- MnFe2Co8Ni in Cmm2, neutral Co vacancy (next to 11 Co and 1 Ni), 36-atom cell, from the pure elements: DFT (PBEsol) (remark: doubtful) defect formation energy 2.7 eV
- tetragonal La4AsTe3 in I4/mmm, no. 139: r²SCAN+rVV10+SOC DOS within ~0.4 eV of EF 0.554 states/eV per atom
- Ca2Ir2RuAu in C2/m: DFT (PBEsol) V/N 18 Å³ per atom
- monoclinic Sc4In3AlN8 in Pm, no. 6, neutral vacancy on the N sublattice (next to 2 Al, 3 In and 1 Sc), 32-atom cell, from the pure elements: HSE06 hybrid DFT (remark: doubtful: it includes the strain energy of another functional's geometry) defect formation energy 2.5 eV
- orthorhombic Nb6Mo5Cu(001) slab in Immm, no. 71, 6.7 Å film: r2SCAN meta-GGA avg. NN distance rNN 2.717 angstrom, film thickness (nucleus to nucleus) 4.452 angstrom, minimum nearest-neighbour distance 2.687 angstrom
- tetragonal Ta4PtNi in P4/mcc, no. 124: DFT (PBEsol) c33 457.5 GPa, c44 103.9 GPa, Poisson's ratio from the Hill-averaged bulk and shear moduli 0.318, aggregate compressional wave velocity VP 4.757 km s⁻¹, shear sound speed (polycrystalline) 2.456 km s⁻¹, θD from the mean sound velocity 323.0 K
- trigonal CoNi(10-11) slab in P-3m1, no. 164, 6.2 Å film: EAM (force field) E_surf 3.6 J/m²
- GaAl3N3P in Cm, neutral Ga vacancy (next to 4 N), 32-atom cell: DFT-LDA (remark: doubtful: the moment doesn't fit the electron count, so bands are partly filled on this k-mesh) M_tot per cell 2 Bohr magnetons, largest single-site spin moment (m_max) 0.607 Bohr magnetons
- monoclinic Mn5Fe7Pd2Ni2 in Pm, no. 6: r2SCAN meta-GGA DOS within ~0.4 eV of EF 0.760 states/eV per atom, spin polarization near the Fermi level -49.76 %, largest single-site spin moment (m_max) 3.471 Bohr magnetons
- monoclinic Ca2HgBr6 in C2/m, no. 12, 2D form, 4 layers: r²SCAN+D3(BJ) conduction-band effective mass 0.49 m_e
- rhombohedral CsLuTe2 in R-3m, no. 166, neutral vacancy on the Cs sublattice, 28-atom cell: r2SCAN meta-GGA calculated largest energy gap near the Fermi level 1.786 eV, calculated energy of the lowest unoccupied state relative to the highest occupied state 0.000 eV
- orthorhombic Ba2PtSi in Amm2, no. 38, Ge incorporated on the Si sublattice, 1 in 8: mBEEF DOS within ~0.4 eV of EF 0.551 states/eV per atom